We ran transition-state theory on rev-vdW-DF2//r2SCAN+rVV10 (no better than guessing on published processes) on the initial uptake of tricarbonyl(cycloheptatriene)molybdenum after the inhibitor bis(dimethylamino)dimethylsilane (100 Pa; a full layer wherever it stays) on bare Mo(110) surface versus an amorphous Si3N4 surface with 4.3 NH2 per nm² and 4.3 NH per nm² (P_prec = 10 Pa) (remark: this method missed its lab check on sticking probabilities; first steps on ideal surfaces, not a film's selectivity; one patch of a glass that a learned potential made; the slab has a lower form; this approach missed its lab check on selectivity; uptake on Mo(110) is rough) and found that its log10 of the ratio of the uptake rate on Mo(110) to that on Si3N4 at 150 °C is 1.5, its log10 of the ratio of the uptake rate on Mo(110) to that on Si3N4 at 250 °C is 0.8 and its log10 of the ratio of the uptake rate on Mo(110) to that on Si3N4 at 350 °C is 0.5.